compound & symmetry & theory & result \\
\hline
K$_{2}$TeSe$_{3}$ & #14 & r2SCAN+rVV10 & electron density of states mass 1.8 m_e; effective density of conduction states at 300 K 6.1e+19 per cm³; distance to the next conduction band 0.00 eV; hole mass 6.7 m_e; hole density of states mass 4.4 m_e; effective density of valence states at 300 K 2.3e+20 per cm³ \\
Cs2TcBrCl5 & I4mm & HSE06 & calculated band gap 3.22 eV \\